## the reaction cyclo[CH2CH2CHCHCH2CHCHCH]* + O* → cyclo[CH2CHCHCH2CHCHCHCH]* + OH* on Rh(100)
r2SCAN+rVV10//rev-vdW-DF2 results
remark: the same calculation in rev-vdW-DF2 missed its lab check
E_act vs. separately adsorbed reactants: 0.92 eV

## C (Fd-3m), interstitial Zn, neutral
r2SCAN + T-matrix results
remark: not checked against measurements
lowest phonon scattering resonance frequency (sharp or broad) from phase-shift analysis: 7.1 THz

## reaction Ir(C2H4)2(acac)* → Ir(C2H4)2* + acac* on Ir(211) precovered with 2.2 Si per nm², 1.82 nm² cell, acac: acetylacetonate
harmonic transition-state theory on r2SCAN+rVV10//rev-vdW-DF2 results
remark: the same calculation in rev-vdW-DF2 missed its lab check on clean surfaces' barriers; an adsorbed state may be short-lived; may be too fast, as any rise to the separated fragments isn't counted
log₁₀ of the forward rate constant k_f (s⁻¹) at 200 °C: 7.2
log₁₀ of the forward rate constant k_f (s⁻¹) at 300 °C: 8.3
log₁₀ of the forward rate constant k_f (s⁻¹) at 400 °C: 9.0

## platinum dialuminide (PtAl₂) (Fm3̄m, no. 225), freestanding [110]-oriented nanowire, 0.56 nm in diameter,, 6 atoms per unit cell, composition Al₄Pt₂
PBEsol on rescaled r2SCAN geometries results
remark: partly reconstructed from the ideal cut
Fermi-level DOS per atom: 0.702 states/(eV atom)

## a-In–Ga–Zn–O with cation ratio In:Ga:Zn = 2:1:1, Zn atom (neighbours O at 1.94, 2.05, 2.16 and 2.19 Å; H at 1.66 Å; nearest metal In at 3.09 Å; 1.66 Å from the defect) at an O vacancy holding one H (charge -1; as H on metal; the missing O was bonded to 1 In, 1 Ga and 1 Zn; nearest metals Ga at 1.5 Å, In at 1.8 Å, Zn at 2.1 Å, In at 3.6 Å and In at 3.6 Å)
LAK on r2SCAN geometries results
remark: such values missed their lab check; a learned potential made the glass; it may ionize in a larger cell; metals trap two of the electrons, and in HSE06 such forms are almost never as stable as charge +1
⁶⁷Zn quadrupole coupling constant (C_Q): -28.5 MHz
asymmetry parameter of the nuclear quadrupole interaction: 0.89

## a-In–Ga–Zn–O with cation ratio In:Ga:Zn = 1:2:1, O atom (neighbours Ga at 1.75 Å (which has 3 O), Zn at 1.98 Å (4 O), In at 2.25 Å (6 O); 3.41 Å from the defect) at an O vacancy (charge +2; the missing O was bonded to 2 In and 1 Ga; nearest metals Ga at 2.4 Å, In at 2.4 Å, In at 2.4 Å, Zn at 3.0 Å and In at 3.6 Å), broadened by 1 eV, energy scale aligned to the experimental peak of ZnO
LAK with a full core hole on r2SCAN geometries results
remark: not checked against measurements; a learned potential made the glass
maximum cross-section σ_max of the 1st of 4 O K-edge absorption peaks: 0.53 Mb
maximum cross-section σ_max of O K-edge absorption peak 2 of 4: 1.02 Mb
σ_peak (O K-edge XAS, peak 3 of 4): 0.72 Mb
O K-edge absorption cross section at the 4th of 4 peaks: 0.35 Mb

## the aqueous cleavage of the Si-O bond of Si(CH2OH)(OH)2-OSiH3 (a cluster model of a low-k film or a silane's monolayer) by OH⁻, 3 further explicit waters, etchant at 1 mol/L, associative path
B3LYP-D4/C-PCM results
remark: this method missed its lab check
Gibbs energy change at 25 °C on going from the structure at the foot of the ωB97M-V barrier to the one at its top: 64.1 kJ mol⁻¹

## monoclinic ZrO2 (P21/c), Al on Zr's site next to Sc on Zr's site, charge -1, spin 1/2, about C1 symmetry, nucleus: Zr with 7 O at 2.05 to 2.30 Å, 4.76 Å from the atom with the most spin
PBEsol on HSE06 geometries results
remark: this charge is never the stable one; the isotropic part is numerically unsure by about 3 MHz; the isotropic part lacks core polarization
a_iso(⁹¹Zr): 0.94 MHz

## (110)-oriented rock-salt MgO/ZnO superlattice, 3 and 1 cation planes in turn, stress-free, space group Pmmm, pseudocubic axes a ≤ b, single domain at 0 K and fixed strain
LDA results
remark: not checked against measurements; r2SCAN+rVV10 misses the rise in permittivity seen in real (Be,Mg)O films
out-of-plane ε_r between E = ±1 MV/cm: 11.5
out-of-plane ΔP at E = 1 MV/cm: 0.93 μC cm⁻²
stored energy density at an out-of-plane field of 1 MV/cm: 0.46 J/cm³

## palladium silicide (Pd₂Si) (P6̄2m, no. 189), freestanding [21̄1̄0]-oriented nanowire, 0.96 nm in diameter,, 33 atoms per unit cell, composition Pd₂₂Si₁₁
r2SCAN results
N_broken/N_bulk for bonds no longer than 3.06 Å in the ideal cut: 26 %
undercoordinated atom fraction (as cut, before relaxation): 73 %

## amorphous SiBCN with 8 at.% H (Si₂₈B₂₄N₅₄C₈H₁₀ model), reaction B-C + HBr → B-Br + H-C of one molecule with one B-C bond, bond with the minimum transition-state energy among those sampled
r2SCAN on r2SCAN+rVV10 geometries results
remark: barely checked against measurements; the glass is a bond-switching model; this glass's gap and easiest reactions may be those of defects; probably about 0.2 eV too low, to judge by coupled cluster on molecules; the molecule may have easier ways to react
activation energy E_a from the lowest-energy pre-reaction state at the bond: 2.16 eV

## HZO (HfZrO₄) (Pc, no. 7), N substitutional on O adjacent to a Ta substitutional on Hf, polar orthorhombic phase, Hf and Zr in alternate (001) planes, charge -1, spin 1/2, on the O site with 2 Hf and 2 Zr at a mean 2.19 Å, about C1 symmetry, nucleus: Zr with 7 O at 2.04 to 2.25 Å, 3.46 Å from the atom with the most spin
r2SCAN on HSE06 geometries results
remark: not checked against measurements
⁹¹Zr quadrupole coupling constant C_Q: -17.8 MHz

## W–O bond cleavage in WO₂(OH)-OWO₂OH (a cluster model of WO₃) by HF₂⁻ in aqueous solution, 2 added explicit waters, c(etchant) = 1 mol/L, via initial addition of the new group to the metal
PBE0-D3(BJ)/SMD//B3LYP-D4 results
remark: this method missed its lab check; the change with temperature is unreliable; rough, as its top isn't a saddle; the metal has fewer neighbors than in many solids, so may react far more easily than its film; the metal may hold too few waters; ωB97M-V's barriers on metals are below measured ones; forms with a further bridge, which can be much lower, were left out
common logarithm of the transition-state theory (TST) rate per bond per second in 1 molar etchant at 80 °C: 7.8

## gas-phase dissociation MnCp(CO)2(OH2)⁺ → Mn(CO)2(OH2) + Cp⁺
ωB97M-V//ωB97X-D3(BJ) results
remark: not checked against measurements; the double hybrid and the other functionals disagree; spin-contaminated
ΔE_diss(0 K): 6.02 eV

## rs-Al₀.₆₇Sc₀.₃₃N with 4.17 cation% Mg and 4.17 cation% Hf, zero pressure, one Al₂₈Sc₁₆Hf₂Mg₂N₄₈ SQS
HSE06 on r2SCAN+rVV10 geometries results
remark: not checked against measurements
valence band offset relative to the wurtzite phase (anion-aligned): 1.01 eV
E_CBM − E_CBM(wurtzite), aligned at the anions: -0.87 eV

## beta-silicon nitride, K substitutional on Si, chemical potentials referenced to the elemental phases
HSE06 results
remark: not checked against measurements
formation energy (charge -3, Fermi level at VBM): 16.34 eV

## gas-phase protolysis WH2Cp2 + (CH3)2NNH2 → WH(CH3N(CH3)NH)Cp2 + H2
PW6B95-D3(BJ)//ωB97X-D3(BJ) results
remark: the same calculation in ωB97M-V missed its lab check on transition metals' reaction enthalpies
heat of reaction ΔH at 298 K: 38.0 kJ mol⁻¹

## anatase TiO₂(001) ALD starting surface with 4.7 terminal hydroxyls (OH) per nm², reaction OH* + MeOH → OMe* + H2O (surface group's replacement), 1.28 nm² simulation cell
HSE06-D3(BJ)//r2SCAN+rVV10 results
remark: not checked against measurements
adsorption energy before reaction (negative if bound): -0.81 eV
reaction energy ΔE, separated reactants → separated products: -0.20 eV
energy of the adsorbed products relative to the separated reactants, before desorption: -0.42 eV
desorption energy of the gaseous product: 0.22 eV

## reaction SiH4* + Cl* → SiH3* + HCl* on Ru/Si-terminated CsCl-type RuSi(110) precovered with 7.2 Cl per nm², periodic surface cell of 0.97 square nanometres
optB88-vdW//rev-vdW-DF2 results
remark: the same calculation in rev-vdW-DF2 missed its lab check on clean surfaces' barriers; the surface itself rearranges; the layer rearranges into a higher form than its reference, and a lower one may exist; it binds differently on the clean surface; the clean surface's value is doubtful
change in transition-state energy from the clean surface, with both energies relative to the gas: 0.98 eV

## diamond-cubic germanium, Al on a lattice site adjacent to Ga on a lattice site, total spin moment of 1 μB in the -1 charge state and 0 μB in the -2 charge state
DD-r2SCAN + one-dimensional multiphonon theory with HSE06 coupling results
remark: the pair isn't bound at some charges; from an extrapolated curve; other routes probably dominate; such values missed their lab check badly, and real capture can be far faster
hole trapping cross-section at 300 K, direct multiphonon mechanism, trap charge -2 before capture: 3.4e-16 cm²

## a-In–Ga–Zn–O with cation ratio In:Ga:Zn = 1:4:1, Zn atom (bonded to 5 O; 2.18 Å from the defect) at an O vacancy holding two H (charge +2; as one H on metal and a hydroxyl; the missing O was bonded to 1 In, 1 Ga and 1 Zn; nearest metals Ga at 2.0 Å, In at 2.2 Å, Zn at 2.2 Å, Ga at 3.2 Å and Ga at 3.8 Å)
r2SCAN results
remark: not checked against measurements; a learned potential made the glass; without the cell's charged background, about 0.2 eV higher per unit of positive charge; with the core hole its sign may differ
Zn 1s BE shift (initial state only) vs. mean Zn BE of the defect-free film: 0.51 eV
initial-state chemical shift of the Zn 1s XPS binding energy from the same atom's defect-free value: 0.62 eV

## gaseous GeMe(CF3), name: methyl(trifluoromethyl)germanium
binary-encounter-Bethe (BEB) theory on G0W0 levels//ωB97X-D3(BJ) results
remark: not checked against measurements
total electron ionization cross section at 70 eV: 11.1 Å²
total electron ionization cross section at 100 eV: 11.3 Å²
total electron ionization cross section at 200 eV: 9.60 Å²
total electron ionization cross section at 500 eV: 5.98 Å²
total electron ionization cross section at 1000 eV: 3.71 Å²

## a regular Ga-O bond near the interface of amorphous SiO2 on β-Ga2O3(-201), 0.0 Å into the β-Ga2O3 from interface 1, total charge 0, reaction: Ga-O + H2O → Ga-OH + H-O
r2SCAN+rVV10 + transition-state theory with a kT/h prefactor results
remark: one path at one site in one model; the bonds that change differ from those named; not checked against measurements
log10 of the ZPE-corrected forward rate constant in s⁻¹ at 125 °C: 7.9
log10 of the ZPE-corrected forward rate constant in s⁻¹ at 400 °C: 10.2
log10 k_−1 (k_−1 in s⁻¹, reverse step, ZPE-corrected) at 125 °C: 2.7
log10 k_−1 (k_−1 in s⁻¹, reverse step, ZPE-corrected) at 400 °C: 7.1

## first-order saddle point on the gas-phase protolysis pathway from MoF₆ + CH₃SH to Mo(CH₃S)F₅ + HF, on the S = 0 spin surface
ωB97X-D3(BJ) results
breaking Mo–F bond length: 2.15 Å
bond order (Mayer) of the Mo–F bond undergoing cleavage: 0.50
breaking H–S bond length: 1.57 Å
bond order (Mayer) of the H–S bond undergoing cleavage: 0.55
incipient Mo–S bond distance: 2.52 Å
BO_Mayer(Mo–S) of the forming bond: 0.90

## amorphous Ga-Zn oxide (Ga:Zn = 5:1), Ga atom (neighbours O at 1.82, 1.83, 1.88 and 1.96 Å; nearest metal Zn at 2.86 Å; 4.6 Å from the defect) at an O vacancy (charge +1; the missing O was bonded to 3 Ga; nearest metals Ga at 1.5 Å, Ga at 1.7 Å, Ga at 3.0 Å, Ga at 3.2 Å and Ga at 3.6 Å)
HSE06 on r2SCAN geometries results
remark: a learned potential made the glass; this form is never the stable one in HSE06
integrated s spin density within the atom's PAW sphere: 0.002 electrons
p component of the local spin magnetization in the PAW sphere: 0.004 electrons
d contribution to the atomic spin moment inside the PAW sphere: 0.002 electrons

## a-In–Ga–Zn–O with cation ratio In:Ga:Zn = 2:3:1, O atom (bonded to 2 In and 2 Ga at 1.84 to 2.29 Å), pristine structure from quench run 6
HSE06 on r2SCAN geometries results
remark: such values missed their lab check; a learned potential made the glass
¹⁷O quadrupole coupling C_Q (eQV_zz/h): 3.95 MHz

## P at the coincidence interface of Ir(111) with Al-terminated α-Al2O3(0001), substituting on the most open Ir site, one solute atom per 0.77 nm², matched at 3:1 surface cells, rotated by 30°, Al2O3 strained by -1.1% and -1.1%
r2SCAN results
remark: not checked against measurements; an idealized interface, with no sites tried inside the Al2O3; the cell's two interfaces act on each other across the thin layer
solute segregation energy, referenced to a substitutional site in bulk Ir (negative values favour segregation): -1.27 eV

## ZnSe (F-43m) at 6.25% I occupancy of the Se site (1.4×10²¹ I atoms per cm³), regularly spaced neutral dopants, constrained to the pristine r2SCAN cell
r2SCAN results
remark: not checked against measurements
SOC-induced change in E_F − E_CBM (undoped host, rigid-band approximation, same electron concentration): 0.000 eV

## a-Ga-Zn-O (cation ratio Ga:Zn = 1:2), O atom (bonded to 2 Ga and 2 Zn; to 2 Ga and 1 Zn without the defect; 3.67 Å from the defect) at interstitial H (charge -1; as H on metal; nearest metals Ga at 1.7 Å, Zn at 1.7 Å, Ga at 2.6 Å, Zn at 2.9 Å and Zn at 3.3 Å)
HSE06 on r2SCAN geometries results
remark: such values missed their lab check; a learned potential made the glass; usually not the lowest form at this charge
¹⁷O quadrupole coupling C_Q (eQV_zz/h): -2.80 MHz

## monoclinic P21/c HfO₂ co-doped with Mg (6.25%) and Nb (12.5%) on the cation sublattice, zero pressure, one Hf₂₆Nb₄Mg₂O₆₄ SQS
r2SCAN+rVV10 results
monoclinic angle: 99.2 deg
cell volume divided by the number of cation sites: 33.79 Å3

## Os (P63/mmc), Ag migration by the vacancy mechanism, on Os's site, paired with a vacancy of Os
r2SCAN results
q_Bader(Ag) at the transition state: -0.01 e
m_Ag at the TS: 0 μB
relaxation volume at the saddle point: 1.7 Å3
shortest Ag–Os separation in the transition-state geometry: 2.69 Å

## B1 lead sulfide, Si interstitial
DD-RSH-CAM + a hydrogenic model with r2SCAN's band mass results
remark: a lower state may be missing; spin-orbit coupling matters here, and is left out; this method missed its lab check
transition level ε(+/2+) measured from the VBM: 0.59 eV
transition level ε(+/2+) measured down from the CBM: 0.00 eV
transition level ε(0/+) measured from the VBM: 0.59 eV
transition level ε(0/+) measured down from the CBM: 0.00 eV